First-principles data

alpha-SnO [P4/nmm], interstitial Ru
functional: HSE06
remark: an unsure finite-size correction; a lower state may be missing; a charge may not be stable; this method missed its lab check on levels
ZPL energy for electron capture by the +2 charge state: 0.19 eV
lattice relaxation energy for electron capture by the +2 charge state: 0.56 eV
⟨ħω⟩ (e⁻ capture, initial q = +2): 22 meV
classical activation energy for non-radiative electron capture by a centre of charge +2: 0.06 eV